{"compound": "baddeleyite-type hafnia", "system": "F dopant on an O site, charge 0, spin 1/2, on the O site with 3 Hf at a mean 2.08 Å, about C1 symmetry, nucleus: Hf with 7 O at 2.05 to 2.24 Å, 3.38 Å from the atom with the most spin", "method": "r2SCAN on HSE06 geometries", "remark": "hardly checked against measurements for such a metal; the orbital term is left out, and may be large; the isotropic part lacks core polarization", "isotropic ¹⁷⁷Hf hyperfine coupling a [MHz]": 14.3, "axial ¹⁷⁷Hf hyperfine coupling b (A∥ = a + 2b) [MHz]": -0.96}